DFT results

InLu$_2$O$_6$Sb (space group R3) / PBE+D3(BJ) (remark: doubtful: it includes the strain energy of another functional's geometry) / formation energy: -2.42 eV/atom
SbSe$_4$Ta (space group Cm), two-dimensional (2D) nanosheet, 1-layer / DFT (LDA) (remark: doubtful: it includes the strain energy of another functional's geometry) / formation energy: -0.32 eV/atom
GeHf$_2$O$_8$Ti (space group P1) / DFT (LDA) (remark: doubtful: it includes the strain energy of another functional's geometry) / formation energy: -3.32 eV/atom
AlAuGa (space group F-43m) / DFT-PBEsol / formation energy: -0.35 eV/atom
Sn2GeSiO8 (space group Imm2) / DFT-PBEsol (remark: doubtful: it includes the strain energy of another functional's geometry) / formation energy: -1.92 eV/atom
BaSrZr2O6 (space group R3m) / DFT-PBEsol / formation energy: -3.37 eV/atom
beta-AsLiSe$_2$ / PW91 (remark: doubtful: it includes the strain energy of another functional's geometry) / formation energy: -0.58 eV/atom
BiSbSe2Te (space group R3m), sheet, 1 layer / DFT (LDA) (remark: doubtful: it includes the strain energy of another functional's geometry) / formation energy: -0.17 eV/atom